First-principles data

| formula | symmetry | system | theory | remark | ⁹¹Zr quadrupole coupling constant C_Q [MHz] |
|---|---|---|---|---|---|
| monoclinic ZrO2 | P21/c | Al on Zr's site next to interstitial H, charge -1, spin 1/2, about C1 symmetry, nucleus: Zr with 7 O at 2.08 to 2.25 Å, 3.31 Å from the atom with the most spin | DD-PBE0 on HSE06 geometries | not checked against measurements; this charge is never the stable one | -17.4 |